Benchmark for Dy3CuSnS7 (P63)

### Density
| source | value | notes |
|---|---|---|
| DFT (r2SCAN) | 5.82 g/cm³ | calculated |
| experiment | 5.9 g/cm³ | hexagonal, calculated from X-ray cell |